Computed values

[transition-state theory on HSE06-D3(BJ)//r²SCAN+rVV10] HfF4 (100), ligand transfer F* + BBr3 → Br* + BFBr2, which hands Br to a top Hf atom (originally bonded to 6 F), 1.52 nm² cell (remark: r2SCAN+rVV10 missed its lab check on barriers; a lower path may exist): log10 of the rate per empty site in s⁻¹ for gas-phase reactant at 1 Torr crossing the barrier at 150 °C = 3.2, log10 of the rate per empty site in s⁻¹ for gas-phase reactant at 1 Torr crossing the barrier at 250 °C = 2.7, log10 of the rate per empty site in s⁻¹ for gas-phase reactant at 1 Torr crossing the barrier at 350 °C = 2.4, log10 k_ads→TS (s⁻¹) at 150 °C, adsorbed state as reactant = 9.8, log10 k_ads→TS (s⁻¹) at 250 °C, adsorbed state as reactant = 10.5, log10 k_ads→TS (s⁻¹) at 350 °C, adsorbed state as reactant = 10.9
[transition-state theory on HSE06-D3(BJ)//r²SCAN+rVV10 with a ωB97M-V cluster correction] Si0.5Ge0.5(100)-2×1 with one H saturating the dangling bond of each dimer atom, etch step (*Si)2Si(OH)2 + H2O(g) → (*Si)Si(OH)3 + *SiH (H2O breaking the Si-Si back bond; once the site has reacted with 1 H2O), at the Si that starts bonded to O at 1.64, O at 1.65, Si at 2.36 and Si at 2.36 Å, whose 2.36 Å bond breaks, 1.22 nm² cell (remark: r2SCAN+rVV10 missed its lab check on barriers; one random arrangement of the alloy): log10 reaction rate (s⁻¹ per free site, from gas, 1 Torr, 25 °C) = -13.2, log10 reaction rate (s⁻¹ per free site, from gas, 1 Torr, 250 °C) = -6.9, log10 reaction rate (s⁻¹ per free site, from gas, 1 Torr, 600 °C) = -3.5, log10 of the elementary-step rate constant in s⁻¹ from the adsorbed state at T = 25 °C = -10.2, log10 of the elementary-step rate constant in s⁻¹ from the adsorbed state at T = 250 °C = -0.9, log10 of the elementary-step rate constant in s⁻¹ from the adsorbed state at T = 600 °C = 4.0
[transition-state theory on ωB97M-V//r²SCAN+rVV10 with a CCSD(T) cluster correction] hydroxylated α-cristobalite SiO2(101) surface with a single-silanol density of 4.9 OH/nm², etch step (*O)3SiF + H2O(g) → (*O)2SiF(OH) + *OH (H2O breaking the Si-O back bond), 1.63 nm² cell (remark: r2SCAN+rVV10 missed its lab check on barriers; a higher saddle may lie on the way): log10 of the rate per empty site in s⁻¹ for gas-phase reactant at 1 Torr crossing the barrier at 25 °C = -18.7, log10 of the rate per empty site in s⁻¹ for gas-phase reactant at 1 Torr crossing the barrier at 250 °C = -9.8, log10 of the rate per empty site in s⁻¹ for gas-phase reactant at 1 Torr crossing the barrier at 600 °C = -4.9, log10 k_ads→TS (s⁻¹) at 25 °C, adsorbed state as reactant = -17.8, log10 k_ads→TS (s⁻¹) at 250 °C, adsorbed state as reactant = -4.9, log10 k_ads→TS (s⁻¹) at 600 °C, adsorbed state as reactant = 2.0
[transition-state theory on RPBE//r²SCAN+rVV10] otherwise H-covered GaN(0001), with one Sc atom in the nearest like top site that isn't bonded to the site, reaction NH3(g) + CH3* → NH2* + CH4(g) (exchange with a surface group; the molecule's H atom bonds to the surface group's C atom, and the rest of the molecule stays on the surface) at a surface Ga atom, H on three top atoms in four, a neighbouring Ga bears H, 1.05 nm² cell (remark: not checked against measurements; the barrier may be largely the molecule's release from another site; the surface rearranged as it relaxed): base-10 logarithm of the per-site rate (s⁻¹, per free site) of barrier crossing from the gas at 1 Torr and 700 °C = -5.0, base-10 logarithm of the per-site rate (s⁻¹, per free site) of barrier crossing from the gas at 1 Torr and 900 °C = -3.8, base-10 logarithm of the per-site rate (s⁻¹, per free site) of barrier crossing from the gas at 1 Torr and 1100 °C = -2.9
[transition-state theory on HSE06-D3(BJ)//r²SCAN+rVV10] H-covered Si(001)-2×1, with one C atom just under the site, reaction Ge2H6(g) + H* → GeH3* + GeH4(g) (exchange with a surface group; the molecule's Ge atom gives one of its own H atoms to the leaving group, and takes the surface's) at a surface Si atom, 2.36 nm² cell (remark: not checked against measurements): base-10 logarithm of the per-site rate (s⁻¹, per free site) of barrier crossing from the gas at 1 Torr and 400 °C = -5.7, base-10 logarithm of the per-site rate (s⁻¹, per free site) of barrier crossing from the gas at 1 Torr and 600 °C = -3.6, base-10 logarithm of the per-site rate (s⁻¹, per free site) of barrier crossing from the gas at 1 Torr and 800 °C = -2.3, base-10 logarithm of the per-site rate (s⁻¹, per free site) of barrier crossing from the gas at 1 Torr and 1000 °C = -1.3, log10 k_ads→TS (k in s⁻¹) at 400 °C = 1.6, log10 k_ads→TS (k in s⁻¹) at 600 °C = 4.4
[transition-state theory on r²SCAN+rVV10] H-terminated Si(100)-(2×1), one H per dimer atom, etch step (*Si)2(*SiH)SiF + HF(g) → (*Si)2SiF2 + *SiH2 (HF breaking the Si-Si dimer bond; biaxially strained by -2%), 1.14 nm² cell (remark: this method missed its lab check on barriers): log10 of the rate per empty site in s⁻¹ for gas-phase reactant at 1 Torr crossing the barrier at 25 °C = -14.6, log10 of the rate per empty site in s⁻¹ for gas-phase reactant at 1 Torr crossing the barrier at 250 °C = -7.0, log10 of the rate per empty site in s⁻¹ for gas-phase reactant at 1 Torr crossing the barrier at 600 °C = -2.8, log10 k_ads→TS (s⁻¹) at 25 °C, adsorbed state as reactant = -10.8, log10 k_ads→TS (s⁻¹) at 250 °C, adsorbed state as reactant = -0.8, log10 k_ads→TS (s⁻¹) at 600 °C, adsorbed state as reactant = 4.5
[transition-state theory on rev-vdW-DF2//r²SCAN+rVV10] H-terminated Ge(001)-(2×1) except at the reaction site, reaction GeH4(g) → GeH3* + H* (dissociative adsorption; GeH3 goes to the Ge atom and H to the Sn atom) at the two atoms of one dimer (bare Ge and bare Sn), 2.56 nm² cell (remark: r2SCAN+rVV10 missed its lab check on barriers): base-10 logarithm of the per-site rate (s⁻¹, per free site) of barrier crossing from the gas at 1 Torr and 300 °C = -3.2, base-10 logarithm of the per-site rate (s⁻¹, per free site) of barrier crossing from the gas at 1 Torr and 400 °C = -2.2, base-10 logarithm of the per-site rate (s⁻¹, per free site) of barrier crossing from the gas at 1 Torr and 500 °C = -1.5, log10 k_ads→TS (k in s⁻¹) at 300 °C = 4.2, log10 k_ads→TS (k in s⁻¹) at 400 °C = 5.4, log10 k_ads→TS (k in s⁻¹) at 500 °C = 6.3
[transition-state theory on RPBE//r²SCAN+rVV10] β-Si3N4(10-10) with 4.5 NH2 and 4.5 NH per nm², reaction NH2* + H2S → SH* + NH3 (surface group's replacement), 1.32 nm² cell (remark: not checked against measurements): base-10 logarithm of the per-site rate (s⁻¹, per free site) of barrier crossing from the gas at 1 Torr and 100 °C = -14.9, base-10 logarithm of the per-site rate (s⁻¹, per free site) of barrier crossing from the gas at 1 Torr and 200 °C = -11.5, base-10 logarithm of the per-site rate (s⁻¹, per free site) of barrier crossing from the gas at 1 Torr and 300 °C = -9.2, base-10 logarithm of the per-site rate (s⁻¹, per free site) of barrier crossing from the gas at 1 Torr and 400 °C = -7.6
[transition-state theory on r²SCAN+rVV10] Cl-terminated Ge(100)-(2×1), one Cl per dimer atom, etch step (*Ge)GeCl3 + Cl(g) → *Ge• + GeCl4(g) (Cl• breaking the last Ge-Ge back bond; once the site has reacted with 2 Cl2), 1.28 nm² cell (remark: this method missed its lab check on barriers; includes the strain of a crowded layer; semilocal DFT tends to lower or remove radicals' barriers; without the halogen atom's spin-orbit coupling): log10 of the rate per empty site in s⁻¹ for gas-phase reactant at 1 Torr crossing the barrier at 25 °C = 4.2, log10 of the rate per empty site in s⁻¹ for gas-phase reactant at 1 Torr crossing the barrier at 250 °C = 4.2, log10 of the rate per empty site in s⁻¹ for gas-phase reactant at 1 Torr crossing the barrier at 600 °C = 4.2
[transition-state theory on ωB97M-V//r²SCAN+rVV10] AlF3/α-AlF3(01-12) with one AlF3 unit added, ligand transfer F* + TiCl4 → Cl* + TiFCl3, which hands Cl to the added Al atom (originally bonded to 5 F), 1.92 nm² cell (remark: r2SCAN+rVV10 missed its lab check on barriers; a higher saddle may lie on the way; a lower path may exist; the barrier may be largely the molecule's release from another site): log10 of the rate per empty site in s⁻¹ for gas-phase reactant at 1 Torr crossing the barrier at 350 °C = -0.5, log10 k_ads→TS (s⁻¹) at 150 °C, adsorbed state as reactant = -6.8, log10 k_ads→TS (s⁻¹) at 250 °C, adsorbed state as reactant = -2.9, log10 k_ads→TS (s⁻¹) at 350 °C, adsorbed state as reactant = -0.2
[transition-state theory on rev-vdW-DF2//r²SCAN+rVV10] a-HfO2 surface, F surface density 6.7 nm⁻², ligand transfer F* + NbCl5 → Cl* + NbFCl4, which hands Cl to a top Hf atom (originally bonded to 5 F and 1 O), 1.19 nm² cell (remark: r2SCAN+rVV10 missed its lab check on barriers; a higher saddle may lie on the way; a lower path may exist; one patch of a glass that a learned potential made; the barrier may be largely the molecule's release from another site; the products lie above the transition state; the surface is metastable, as it has a lower form): log10 of the rate per empty site in s⁻¹ for gas-phase reactant at 1 Torr crossing the barrier at 150 °C = 2.0, log10 of the rate per empty site in s⁻¹ for gas-phase reactant at 1 Torr crossing the barrier at 250 °C = 1.4, log10 of the rate per empty site in s⁻¹ for gas-phase reactant at 1 Torr crossing the barrier at 350 °C = 1.1, log10 k_ads→TS (s⁻¹) at 150 °C, adsorbed state as reactant = 3.4, log10 k_ads→TS (s⁻¹) at 250 °C, adsorbed state as reactant = 5.2, log10 k_ads→TS (s⁻¹) at 350 °C, adsorbed state as reactant = 6.5
[transition-state theory on RPBE//r²SCAN+rVV10] Si(001)-(2×1):H with one Sn atom in the nearest like top-layer position not directly bonded to the reaction site, which is itself not part of the H coverage, reaction SiH2Cl2(g) → SiH2Cl* + Cl* (dissociative adsorption) at the two atoms of one dimer (bare Si and bare Si), 2.36 nm² cell (remark: r2SCAN+rVV10 missed its lab check on barriers): base-10 logarithm of the per-site rate (s⁻¹, per free site) of barrier crossing from the gas at 1 Torr and 400 °C = -1.0, base-10 logarithm of the per-site rate (s⁻¹, per free site) of barrier crossing from the gas at 1 Torr and 600 °C = -0.4, base-10 logarithm of the per-site rate (s⁻¹, per free site) of barrier crossing from the gas at 1 Torr and 800 °C = 0.0, base-10 logarithm of the per-site rate (s⁻¹, per free site) of barrier crossing from the gas at 1 Torr and 1000 °C = 0.3